formula	space group	method	electron mass (at 2° from b) [m_e]	electron mass (at 14° from the normal to the bc plane) [m_e]
BaCr2O14P4	P-1	r²SCAN+U	1.4	12